Computed values

- SrSbS4 (space group No. 2), (001) plane strained biaxially by +3%: HSE06 computed minimum direct band gap 1.911 eV
- ordered Mg0.25Hg0.75Se (space group No. 12): HSE06 computed electronic band gap 0.8 eV
- V5Pd (space group No. 123), (001) plane strained biaxially by +0.8%: MEAM (force field) volume per atom 14 Å³ per atom
- perovskite lutetium nickelate (space group No. 62): HSE06 total magnetic moment per atom 0.2 Bohr magnetons per atom
- ordered MnAl1.5Ga1.5 (space group No. 35): r2SCAN total magnetic moment per atom 0.5 Bohr magnetons per atom
- Pb2CdZnSe4 (space group P3m1): GLLB-SC computed electronic band gap 1.9 eV
- C2H6Mg (space group No. 14): GW (G0W0@HSE06) computed minimum direct band gap 4.917 eV
- TaRu2 (space group No. 181), P = 4 GPa: r2SCAN volume per atom 15 Å³ per atom
- Ge3Sn4 (space group No. 12): r2SCAN energy per atom referenced to the P-3m1 structure 16.65 meV per atom
- wurtzite indium(III) antimonide: r2SCAN softest optical mode frequency at q = 0 (negative if unstable) 32.10 cm⁻¹
- Pt3Fe2Ni2 (space group No. 44), P = 15 GPa: r2SCAN electronic density of states near the Fermi level (within about 0.2 eV) 0.747 states/eV per atom, DOS spin polarization near EF -55.99 %, highest spin magnetic moment among all atomic sites 3.030 μB
- In4C3 (space group No. 166), uniaxial strain ∥ [11-20]: +4.5%: r2SCAN length of lattice vector c 29.06 Å, density 6.791 g/cm³, average nearest-neighbor distance ⟨dNN⟩ 2.238 Å, shortest center-to-vertex distance in the C coordination polyhedron 2.210 Å, maximum distance from C to its first-shell neighbors 2.516 Å, mean strain normal to the load axis -1.305 %